Computed values

## ScZn₃P₃ (space group No. 194)
r²SCAN results
average Bader volume per Sc atom: 10.9 Å3
average Bader volume per Zn atom: 14.0 Å3
average Bader volume per P atom: 25.0 Å3